Computed values

α-cristobalite SiO2(101) with 4.9 single silanols per nm², band of the Si-O stretch of OH bonded to Si (mixed with the motion of the slab's own bonds; the lower in wavenumber of 2 such; 2 modes per cell) at the reacting site after the step O-H* + SiMe3(OMe) → O-SiMe2(OMe)* + CH4, 1.6 nm² cell by r2SCAN+rVV10 (remark: such values missed their lab check in r2SCAN+rVV10; the product may have lower forms) → intensity-weighted harmonic frequency ΣI_iω_i/ΣI_i 934 cm^-1, harmonic frequency with H replaced by D 903 cm^-1
parallel bilayer of CdCl2 on SnSe2 in AbC CaB stacking, stacking written from the bottom layer up, anion sites capitalized, lattice mismatch fully accommodated by strain by rev-vdW-DF2 (remark: not checked against measurements) → electrostatic potential jump from the vacuum below to the vacuum above 44.7 mV
monoclinic HfO2, W_Hf–Sn_Hf pair, charge 0, spin 1, about C1 symmetry, nucleus: W with 7 O at 2.02 to 2.19 Å, part of the defect and with the most spin by r2SCAN on HSE06 geometries (remark: transition-metal guests' couplings missed their lab check; the orbital term is left out, and may be large; the isotropic part lacks core polarization; in a test radical the isotropic part was over 25% off the all-electron value) → anisotropic ¹⁸³W hyperfine coupling constant b (A∥ = a + 2b) -8.26 MHz
initially bare tetragonal SrTiO3(001), SrO-ended, after adsorbing 2.5 HBr per nm², 1.21 nm² cell by r2SCAN+rVV10 → mean QTAIM (Bader) atomic charge of added H bonded to 1 O 0.56 e, average H–O distance for added H with 1 bonded O neighbours 0.982 Å